rhombohedral BaGa2Ir (R-3m, no. 166) was studied in GGA-PBEsol, where its bulk modulus equals 74 GPa.
Sr2N2Cl (C2/c) was studied in PET-OMat-S (machine-learned potential), where its bulk modulus equals 40 GPa.
orthorhombic Br4Cs3F4Rb (Amm2, no. 38) was studied in r2SCAN meta-GGA, where its bulk modulus equals 20 GPa.
CsHSe (R3m) was studied in GGA-PBEsol, where its bulk modulus equals 10 GPa.
Within GGA-PBEsol, monoclinic Al2Ba3Ge4 (C2/m, no. 12) is found to have a bulk modulus of 47 GPa.
orthorhombic Al2Ga3InP6 (Pmm2, no. 25) was studied in MACE-MPA-0+D3(BJ) (machine-learned potential), where its bulk modulus equals 88 GPa.
Hf3TiZr4O4 (P3m1) was studied in MACE-MPA-0 (machine-learned potential), where its bulk modulus equals 183 GPa.
orthorhombic Al2GaRhSc3Sn2 (Amm2, no. 38) was studied in GGA-PBEsol, where its bulk modulus equals 94 GPa.
hexagonal C2TiV (P63/mmc, no. 194) was studied in GGA-PBEsol, where its bulk modulus equals 295 GPa.
monoclinic ordered GeTe0.5S1.5 (C2, no. 5) was studied in MACE-MPA-0 (machine-learned potential), where its bulk modulus equals 21 GPa.
Within SevenNet-0 (machine-learned potential), tetragonal B3CCa4Co4 (I4mm, no. 107) is found to have a bulk modulus of 53 GPa.
Within r2SCAN meta-GGA, orthorhombic Al3As2GaSb2 (Amm2, no. 38) is found to have a bulk modulus of 63 GPa.
tetragonal Ir4Re (I4/m, no. 87) was studied in r2SCAN meta-GGA, where its bulk modulus equals 380 GPa.
monoclinic Mg2O8Si3 (C2/m, no. 12) was studied in GGA-PBEsol, where its bulk modulus equals 184 GPa.
Within HSE06 hybrid DFT, Mg4TeS3 (Amm2) is found to have a bulk modulus of 46 GPa.
Within rVV10, rhombohedral Se6TaZr2 (R-3, no. 148) is found to have a bulk modulus of 39 GPa.